With optPBE-vdW, we obtain for neutral interstitial H in Rh2Cu5 (P-1, no. 2) (28 atoms/cell) a density of states within about 0.4 eV of the Fermi level of 0.886 states/eV per atom. With r²SCAN+D3(BJ)+SOC, we obtain for W4Mo3 (C2/m, no. 12) a density of states within about 0.4 eV of the Fermi level of 0.478 states/eV per atom. With MS-B86bl, we obtain for the neutral N vacancy in TiV2N (P4/nmm, no. 129) (32-atom cell, μ_i = μ_i(pure element)) (remark: doubtful: it includes the strain energy of another functional's geometry) a formation energy of 3.26 eV. Calculations on the neutral La vacancy (14-fold site) in La3Rh2In3 (P-1, no. 2) (32 atoms/cell) with vdW-DF2 yield a density of states within about 0.4 eV of the Fermi level of 0.637 states/eV per atom. Calculations on ScNbSi (I4/mmm, no. 139) with SevenNet-0 (machine-learned potential) yield a shear modulus (Hill average) of 28.93 GPa, a Young's modulus (Hill average) of 80.58 GPa, an elastic constant C11 of 154.6 GPa, an elastic constant C12 of 114.2 GPa, an elastic constant C13 of 99.58 GPa and an elastic constant C33 of 189.9 GPa. With PBEsol, we obtain for Pd-site Li in Pd2B (Pnnm, no. 58) (1/16 substitution) a density of states within about 0.4 eV of the Fermi level of 0.261 states/eV per atom. With HSE06, we obtain for a neutral Al-on-Ti antisite defect in Ti2NbRu6Al3 (P-3m1, no. 164) (36-atom cell, μ_i = μ_i(pure element)) (remark: doubtful: it includes the strain energy of another functional's geometry) a formation energy of 0.46 eV. Calculations on Se substituting for O in Bi2O2Te (I4/mmm) (1 in 10) with PBEsol yield a calculated gap between filled and empty levels of 0.023 eV.